{"compound": "ordered Mg0.875Zn0.125O", "space_group": "#10", "system": "+1.5% biaxial strain in the (010) plane", "method": "DFT (PBE)", "static εr": 13.4}